According to r²SCAN, Ti$_{11}$Co$_4$Ga$_9$ (Cmmm) has a net magnetization of 0.1 Bohr magnetons per atom.

According to r²SCAN, La$_2$Co$_5$B$_4$ (Fmmm) has a net magnetization of 0.1 Bohr magnetons per atom.

According to r²SCAN, La2GaGe (P21/m) has a net magnetization of 0.0 Bohr magnetons per atom.

According to r2SCAN+U, KCu$_4$MgV$_3$O$_{13}$ (P2$_1$/m) has a net magnetization of 0.0 Bohr magnetons per atom.

At the r²SCAN level, MnSn3 (P-1) shows a net magnetization of 0.0 Bohr magnetons per atom.

According to r²SCAN, K4Pa3NpN8 (R-3m) has a net magnetization of 0.1 Bohr magnetons per atom.

According to r²SCAN, Ti$_4$Pt$_2$Cu$_3$ (P$\bar{3}$m1) has a net magnetization of 0.0 Bohr magnetons per atom.

According to r²SCAN, AlCr4S8 (F-43m) has a net magnetization of 0.8 Bohr magnetons per atom.

According to r2SCAN+U+rVV10, MnAlBr$_6$ (C2/m) has a net magnetization of 0.0 Bohr magnetons per atom.

According to r²SCAN, VCuAu$_2$ (P4/mmm) has a net magnetization of 0.0 Bohr magnetons per atom.

According to r2SCAN+U+rVV10, NH4MnPO4·H2O (Pnma) has a net magnetization of 0.0 Bohr magnetons per atom.

At the r²SCAN level, Sr$_3$CaCu$_2$O$_6$ (Cm) shows a net magnetization of 0.0 Bohr magnetons per atom.